{"compound": "ordered ZrS1.5Se0.5", "space_group": "C2/m", "method": "HSE06+D3(BJ)", "theoretical lowest direct bandgap [eV]": 1.394}
{"compound": "Ru2PtNiAl4", "space_group": "P4mm", "method": "HSEsol", "theoretical VBM–CBM gap [eV]": 0.00}
{"compound": "PtNi3Ge4", "space_group": "Pm", "method": "r²SCAN", "minimum first-shell distance around Pt [Å]": 2.432, "maximum first-shell bond length around platinum [Å]": 2.898}
{"compound": "CaRuAs", "space_group": "P4/nmm", "method": "r2SCAN+D3(BJ)", "DOS within ~0.2 eV of EF [states/eV per atom]": 0.682, "modulus of rigidity (Hill average) [GPa]": 49.08, "Hill-averaged Young's modulus [GPa]": 123.9, "elastic stiffness c11 [GPa]": 184.3, "elastic stiffness c12 [GPa]": 59.78, "elastic stiffness c13 [GPa]": 61.83}